DFT results

[r²SCAN-D4//ωB97X-D3(BJ)] gas-phase dissociation SbH2Me → SbH2 + CH3 (remark: not checked against measurements): energy required to break the bond at T = 0 K = 2.18 eV
[r²SCAN+rVV10] solid MgO [Fm-3m], etch reaction MgO(s) + 2 HCl(g) + CO(g) → MgCl2(CO)(g) + H2O(g): overall reaction energy per atom removed = 1.03 eV
[rev-vdW-DF2] elementary step NbF5* + * → NbF4* + F* on NbSi2(10-12) with Si termination (remark: this method missed its lab check): barrier height from the adsorbed reactant to the transition state = 0.01 eV, ETS relative to the gas-phase reactant = -0.70 eV
[PBEsol on HSE06 geometries] Si, pair made of a silicon vacancy and substitutional selenium, charge -1, spin 1/2, about Cs symmetry, nucleus: Si with 4 Si at 2.37 to 2.43 Å, 2.43 Å from the atom with the most spin, mean of 2 alike (remark: not a gapped ground state in this method; sensitive to the k-mesh): integrated spin magnetization in the atom's Voronoi volume = 0.038 electrons
[r2SCAN] amorphous InGaZnO4 (cooled at 270 K/ps), O vacancy (charge +1; the missing O was bonded to 1 In, 1 Ga and 2 Zn; nearest metals Ga at 1.8 Å, In at 2.1 Å, Zn at 2.3 Å, Zn at 2.5 Å and In at 3.6 Å) (remark: not checked against measurements; a learned potential made the glass; this form is never the stable one in HSE06): square root of the second central moment of the full EPR spectrum due to In, Ga and H hyperfine interactions = 90.8 mT, rms EPR linewidth ΔB_rms (whole pattern, In, Ga and H hyperfine structure, top-contributing nucleus left out) = 57.3 mT, spin PR (fraction of the ~170-atom supercell) = 0.054
[transition-state theory on rev-vdW-DF2//r²SCAN+rVV10] SiOCH model surface of methylated a-SiO2 (2.8 Si-CH3/nm², 1.4 OH/nm²), bis(ethylcyclopentadienyl)ruthenium adsorbed on a full inhibitor layer of hexamethyldisilazane (bound by SiMe3(NHSiMe3) + H* → SiC3H9* + SiC3H11N; 0.7 per nm²), 1.45 nm² periodic slab model (remark: not checked against measurements; one patch of a glass that a learned potential made; the slab may have a lower form; with estimated vibrations): log10 of the rate constant for non-dissociative desorption in s⁻¹ at 150 °C = 11.9
[rev-vdW-DF2 + harmonic transition-state theory] outward diffusion of H at the Ru/Si-terminated CsCl-type RuSi(110) surface, the most weakly bound atom of an adsorbed layer of 9.6 H atoms/nm² (7 per cell), with the others left on the surface, from its most stable site up to 2.15 Å deep to that on the surface, no tunneling (remark: not checked against measurements): log10 k (k in s⁻¹) at 200 °C = 12.9, log10 k (k in s⁻¹) at 300 °C = 13.0, log10 k (k in s⁻¹) at 400 °C = 13.0
[HSE06 on r²SCAN geometries] a-In–Ga–Zn–O with cation ratio In:Ga:Zn = 1:2:1, Zn atom (bonded to 4 O; 3.34 Å from the defect) at interstitial H (charge -1; as a hydroxyl; nearest metals Ga at 2.3 Å, In at 2.5 Å, Ga at 2.6 Å, In at 2.8 Å and Ga at 2.9 Å) (remark: such values missed their lab check; a learned potential made the glass; it may ionize in a larger cell; metals trap two of the electrons, and in HSE06 such forms are almost never as stable as charge +1; includes a lasting rearrangement of the glass): ⁶⁷Zn quadrupole coupling constant (C_Q) = 20.1 MHz
[transition-state theory on optB88-vdW//r²SCAN+rVV10] hydroxylated m-ZrO2(-111) surface (4.5 bridging OH/nm²), reaction O-H* + HfCl4 → O-HfCl3* + HCl at a full inhibitor layer of acetylacetone (enol) (bound by Hacac + OH* → C5H7O2* + H2O; 3.0 per nm²), less one molecule per cell,, 1.33 nm² slab cell, gas phase at 10 Pa (remark: not checked against measurements; a lower path may exist; from a constrained structure, not a true saddle; the reference layer relaxed to a lower form; the top may be a constrained point on the way into the layer; with estimated vibrations): log₁₀ of the net reaction rate per surface site (s⁻¹) at 150 °C, side reactions ignored = 4.1, log₁₀ of the net reaction rate per surface site (s⁻¹) at 250 °C, side reactions ignored = 4.1, log₁₀ of the net reaction rate per surface site (s⁻¹) at 350 °C, side reactions ignored = 4.1
[optB88-vdW//rev-vdW-DF2] reaction Rh(acac)3* → Rh(CH3C(O)CHC(CH2)O)(acac)2* + H* on Rh(111) precovered with 1.3 acac per nm², 1.57 nm² cell, acac: acetylacetonate (remark: the same calculation in rev-vdW-DF2 missed its lab check on clean surfaces' barriers): barrier height from the adsorbed reactant to the transition state = 0.51 eV, change in transition-state energy from the clean surface, with both energies relative to the gas = 0.47 eV
[transition-state theory on PBE0-D3(BJ) with Lindemann falloff] gas-phase reaction Rh(EtCp)(chd) → Rh(cyclo[CH2CHCHCHCHCH]) + cyclo[C(CH2CH3)CHCH2CHCH], chd: 1,3-cyclohexadiene (remark: the same calculation in ωB97M-V missed its lab check on main-group rates; the saddle lies below the separated products; a ground state's spin is unsure; a bond opens before this saddle, over an unknown barrier): upper-limit log10 k (k in s⁻¹) at 300 °C with 100 Pa of N2 as bath gas = -12.6
[transition-state theory on PBE0-D3(BJ)] gas-phase reaction WO2Br2 + SiH4 → WO2HBr + SiH3Br (remark: not checked against measurements): lg(k′/s⁻¹) at 200 °C and 100 Pa coreactant partial pressure, pseudo-first-order = -8.0, lg(k′/s⁻¹) at 300 °C and 100 Pa coreactant partial pressure, pseudo-first-order = -6.1, lg(k′/s⁻¹) at 400 °C and 100 Pa coreactant partial pressure, pseudo-first-order = -4.8